| Crystal | Space group | Case | Method | Remark | Isotropic HFCC of ²⁹Si [MHz] | ²⁹Si anisotropic hyperfine parameter b (with A∥ = a + 2b) [MHz] |
|---|---|---|---|---|---|---|
| 3C-SiC | F-43m | N on C's site next to a vacancy of Si, 3C polytype, charge -1, spin 1, about C3v symmetry, nucleus: Si with 4 C at 1.82 to 1.91 Å, 1.82 Å from the atom with the most spin, mean of 3 alike | DD-PBE0 on HSE06 geometries | the isotropic part lacks core polarization | 11.8 | 0.10 |
| diamond cubic Si | Fd-3m | Ge on Si's site next to S on Si's site, charge +1, spin 1/2, about C3v symmetry, nucleus: Si with 4 Si at 2.35 to 2.36 Å, 5.76 Å from the atom with the most spin, mean of 3 alike | r2SCAN on HSE06 geometries | the isotropic part lacks core polarization | -27.3 | -1.57 |